wz-GaN with a cation-site Sc concentration of 4.17%, σ = 0, single SQS configuration, Ga46Sc2N48
functional: r2SCAN meta-GGA
remark: not checked against measurements
static permittivity perpendicular to c (at fixed strain): 9.76
static permittivity along c (at fixed strain): 10.88

bare Mo(110), reaction InMe3 → InCH3* + CH3* + CH3* (in which further bonds part too; InMe3 = trimethylindium), 1.12 nm² cell
functional: rev-vdW-DF2//r2SCAN+rVV10
remark: not checked against measurements; other bonds change too
reaction energy (from the separated reactants to the adsorbed products): -4.00 eV

zinc-blende GaAs, arsenic-site tellurium (Te_As), q = +1, n_def = 1 × 10²⁰ cm⁻³, no scattering by free carriers
functional: HSE06 (partly with r2SCAN force constants) + T-matrix and Boltzmann transport
remark: the same calculation in r2SCAN missed its lab check on dopants that give free carriers; the defect's scattering is probably a little low
mean phonon-defect scattering rate (0.5 THz): 0.0095 ns⁻¹
mean phonon-defect scattering rate (1 THz): 0.22 ns⁻¹
mean phonon-defect scattering rate (1.5 THz): 2.8 ns⁻¹
mean phonon-defect scattering rate (2 THz): 30 ns⁻¹
mean phonon-defect scattering rate (3 THz): 16 ns⁻¹
mean phonon-defect scattering rate (4 THz): 8.8 ns⁻¹

surface decomposition of SiClF* to SiF* + Cl* on the Si termination of tetragonal-phase WSi2(112)
functional: harmonic transition-state theory on optB88-vdW//rev-vdW-DF2
remark: the same calculation in rev-vdW-DF2 missed its lab check on barriers
log10 of the forward rate constant in s⁻¹ (200 °C): 8.9
log10 of the forward rate constant in s⁻¹ (300 °C): 9.6
log10 of the forward rate constant in s⁻¹ (400 °C): 10.0

ordinary Hf–O bond in the vicinity of the interface of amorphous HfO2 on amorphous InGa3Zn2O8, 3.0 Å into the amorphous HfO2 from interface 1, total charge 0, reaction: Hf-O + H2O → Hf-OH + H-O
functional: HSE06 hybrid DFT
remark: one path at one site in one model; a route with other bond changes is lower; an end point may not be fully relaxed; may include a change elsewhere in the stack; the path dips below its start; the reactants have a lower arrangement; not checked against measurements
forward barrier: 1.01 eV

the aqueous cleavage of the Si-Si bond of SiH(SiH3)2-SiH3 (a cluster model of silicon) by F⁻, 3 further explicit waters, etchant at 1 mol/L, direct path with no adduct
functional: r2SCAN-D4/SMD//B3LYP-D4
remark: this method missed its lab check
Gibbs energy of the reactant complex relative to the separated reactants (25 °C): 31.1 kJ/mol
Gibbs energy of the first transition state relative to the separated reactants (Si-F forms, Si-O forms and Si-Si breaks, 25 °C): 127.2 kJ/mol
Gibbs energy of the intermediate relative to the separated reactants (with the bond broken and a new group on the center, 25 °C): 114.3 kJ/mol
Gibbs energy of the second transition state relative to the separated reactants (H transfer, 25 °C): 109.3 kJ/mol
Gibbs energy of the product complex relative to the separated reactants (25 °C): 0.2 kJ/mol

reaction Ni(acac)* → Ni* + acac* on Ni(111), acac: acetylacetonate
functional: harmonic transition-state theory on r2SCAN+rVV10//rev-vdW-DF2
remark: the same calculation in rev-vdW-DF2 missed its lab check on barriers
log10 of the forward rate constant in s⁻¹ (200 °C): 4.8
log10 of the forward rate constant in s⁻¹ (300 °C): 6.0
log10 of the forward rate constant in s⁻¹ (400 °C): 6.8
log10 of the backward rate constant in s⁻¹ (300 °C, per site at unit coverages): 9.8

GaN in the P63mc structure containing 6.1×10²⁰ silicon impurities per cubic centimeter on 1.39% of the nitrogen lattice positions, periodic charge-neutral doping, pristine r2SCAN lattice constants, SOC not included
functional: TASK on r2SCAN geometries
remark: not checked against measurements
calculated change in the band gap on doping (between the host-like band edges): 0.129 eV

interstitial O in amorphous In-Ga-Zn oxide (In:Ga:Zn = 1:3:6), at a site where it rests at charge 0 as a peroxide ion, with O bonded to Zn at 1.97 Å, In at 2.19 Å, and O bonded to Ga at 1.86 Å, Zn at 2.13 Å, Zn at 2.23 Å, Fermi level at the conduction band minimum, against ½O2
functional: HSE06 hybrid DFT
remark: a learned potential made the glass; not checked against measurements, and a related check on crystals missed; one site in one model
formation energy (charge 0): 0.39 eV
formation energy (charge -2): -2.11 eV

HfO2 on Si(001) with a nitrided SiO2 interfacial layer, model's 2 O atoms bonded to two Hf and one Si in the amorphous SiO2 on the channel's upper face in a stack
functional: PBEsol on HSE06 geometries
remark: atoms' shifts narrowly missed their lab check; one small model of the interface
mean initial-state O 1s binding-energy shift (relative to the mean line inside the amorphous SiO2 on the channel's upper face): 0.14 eV
lowest initial-state O 1s binding-energy shift (relative to the mean line inside the amorphous SiO2 on the channel's upper face): -0.33 eV
highest initial-state O 1s binding-energy shift (relative to the mean line inside the amorphous SiO2 on the channel's upper face): 0.60 eV

diamond (C), substitutional nickel impurity (Ni_C), 1 × 10^20 defects per cm^3, each with charge -1 and 3 unpaired electrons, no phonon scattering by free carriers
functional: r2SCAN + T-matrix and Boltzmann transport
remark: this method missed its lab check on dopants that give free carriers; leaves out scattering by the defect's spin or reorientation
lattice thermal conductivity at 200 K: 1020 W/(m K)
lattice thermal conductivity at 400 K: 520 W/(m K)
lattice thermal conductivity at 600 K: 441 W/(m K)

gaseous ZnCl(NMe2), name: chloro(dimethylamido)zinc
functional: ωB97X-D3(BJ)
zero-point energy: 2.261 eV